Computed values

## MnPt3O8 (R-3m)
r²SCAN+rVV10 results
mean phonon frequency (Mn): 315 cm-1
mean phonon frequency (Pt): 203 cm-1
mean phonon frequency (O): 519 cm-1

## Fe$_2$TiO$_4$ (C2/c)
r²SCAN+U results
mean phonon frequency (Fe): 191 cm-1
mean phonon frequency (Ti): 287 cm-1
mean phonon frequency (O): 424 cm-1

## Ba$_2$CoF$_6$ (P$\bar{1}$)
r²SCAN+U results
mean phonon frequency (Ba): 103 cm-1
mean phonon frequency (Co): 224 cm-1
mean phonon frequency (F): 242 cm-1

## CuBF$_4$ (P2$_1$/c)
r²SCAN results
mean phonon frequency (Cu): 131 cm-1
mean phonon frequency (B): 892 cm-1
mean phonon frequency (F): 358 cm-1